- Al diffusion along the coincidence interface of Ru(0001) with Ta-terminated WC-type TaN(0001), 16:13 coincidence cell, rotation angle 13.9°, TaN strained by 2.2% and 2.2%: RPBE (remark: the same calculation in r2SCAN missed its lab check; an idealized interface) segregation energy from its most stable site in bulk Ru (negative if bound) -0.30 eV